Computed values

The S–S complex (S_N–S_N) in aluminum nitride (charge -1, spin 1/2, about Cs symmetry, nucleus: Al with 4 N at 1.86 to 1.89 Å, 4.96 Å from the atom with the most spin, mean of 2 alike) was studied in HSE06 (remark: the isotropic part lacks core polarization), where its a_iso(²⁷Al) equals 32.9 MHz and its ²⁷Al anisotropic hyperfine constant b (A∥ = a + 2b) equals 1.49 MHz.
Within DD-PBE0 on HSE06 geometries, the La–O complex (La_Al–O_i) in alpha-aluminum oxide [#167] (charge -1, spin 1/2, about C1 symmetry, nucleus: Al with 6 O at 1.82 to 2.18 Å, 1.85 Å from the atom with the most spin) (remark: this charge is never the stable one; the isotropic part lacks core polarization) is found to have an a_iso(²⁷Al) of -12.6 MHz and a ²⁷Al anisotropic hyperfine constant b (A∥ = a + 2b) of 0.81 MHz.